Simulation summary

formula & symmetry & theory & mean distance from S to its 4 nearest neighbours [Å] & mean distance from Se to its 4 nearest neighbours [Å] \\
\hline
Zn$_{6}$Cd$_{4}$SeS$_{3}$Te$_{6}$ & Cm & r2SCAN & 2.518 & 2.607 \\